* MgCdIn2I6 [P21/m]: r²SCAN+rVV10 modulus of rigidity (G) 10 GPa, E-modulus 25 GPa